| compound | space group | case | theory | remark | result |
|---|---|---|---|---|---|
| NbNi3 | Fmmm | - | MACE-MPA-0 (machine-learned potential) | - | largest normal-mode wavenumber at the simulation cell's Brillouin-zone center 245.3 cm^-1 |
| ZnInAlSeS3 | P1 | - | DFT-HSE06 | - | largest normal-mode wavenumber at the simulation cell's Brillouin-zone center 444.7 cm^-1; mixing energy relative to ZnInAlS4 and ZnInAlSe4 in the I-4 structure 2.985 meV atom⁻¹ |
| monoclinic Si2SO3 | #5 | - | DFT-r2SCAN | - | largest normal-mode wavenumber at the simulation cell's Brillouin-zone center 1079 cm^-1; mixing energy relative to SiS2 and SiO2 in the I-42d structure 60.70 meV atom⁻¹ |
| monoclinic Y3Sc2InN6 | #10 | - | DFT-HSE06 | - | largest normal-mode wavenumber at the simulation cell's Brillouin-zone center 646.3 cm^-1; mixing energy relative to Sc5InN6 and Y5InN6 in the P2/m structure 61.84 meV atom⁻¹ |
| monoclinic Cu2CoCrO4 | #12 | -1.2% biaxial strain in the (001) plane | PET-OMat-S (machine-learned potential) | - | largest normal-mode wavenumber at the simulation cell's Brillouin-zone center 714.2 cm^-1; E_strain 2.174 meV atom⁻¹; mean in-plane stress (negative in compression) -2.696 GPa |
| HfZn3 | I4/mmm | - | PET-OMAD-S (machine-learned potential) | - | largest normal-mode wavenumber at the simulation cell's Brillouin-zone center 209.3 cm^-1 |
| cubic MgCd3Se4 | #215 | - | MACE-MPA-0 (machine-learned potential) | - | largest normal-mode wavenumber at the simulation cell's Brillouin-zone center 273.2 cm^-1 |
| orthorhombic HfTiZr2N | #47 | - | DFT-r2SCAN | doubtful | largest normal-mode wavenumber at the simulation cell's Brillouin-zone center 545.9 cm^-1 |
| triclinic RbLi2BiBr3Cl3 | #1 | - | DFT-r2SCAN | - | largest normal-mode wavenumber at the simulation cell's Brillouin-zone center 277.8 cm^-1; mixing energy relative to RbLi2BiCl6 and RbLi2BiBr6 in the R-3 structure -0.826 meV atom⁻¹ |
| monoclinic Mg2CdZnSe4 | #8 | - | DFT-HSE06 | - | largest normal-mode wavenumber at the simulation cell's Brillouin-zone center 296.4 cm^-1; mixing energy relative to Cd3ZnSe4 and Mg3ZnSe4 in the Cm structure 2.289 meV atom⁻¹ |
| monoclinic BaSrScSbO6 | #8 | - | DFT-PBEsol | - | largest normal-mode wavenumber at the simulation cell's Brillouin-zone center 754.5 cm^-1 |
| orthorhombic Mg2BiN3 | #36 | - | DFT-r2SCAN | - | largest normal-mode wavenumber at the simulation cell's Brillouin-zone center 629.1 cm^-1 |
| monoclinic CdHgSb2As2 | #6 | - | PET-OMat-S (machine-learned potential) | doubtful: it relaxed to a cell whose proportions differ from the given one's by over 8% | largest normal-mode wavenumber at the simulation cell's Brillouin-zone center 201.5 cm^-1; mixing energy relative to HgSbAs and CdSbAs in the R3m structure 15.59 meV atom⁻¹ |
| Sr2CaMgO4 | I-4m2 | - | r2SCAN+D3(BJ) | - | largest normal-mode wavenumber at the simulation cell's Brillouin-zone center 436.0 cm^-1 |
| trigonal NaLiZnS2 | #156 | - | DFT-r2SCAN | - | largest normal-mode wavenumber at the simulation cell's Brillouin-zone center 460.4 cm^-1 |
| HgSiSe | Pmn21 | - | DFT-PBEsol | - | largest normal-mode wavenumber at the simulation cell's Brillouin-zone center 296.3 cm^-1 |